DFT results

[LDA] delafossite CuInO2 [R-3m]: calculated Eg = 0.25 eV
[rev-vdW-DF2] Sn3ZnO4 [Cm]: length of lattice vector a = 5.538 Å, unit cell dimension b = 4.181 Å, unit cell dimension c = 22.98 Å, crystal density = 6.061 g/cm³, average distance from each atom to its closest neighbor = 2.157 Å, conventional unit cell angle β = 90.58 deg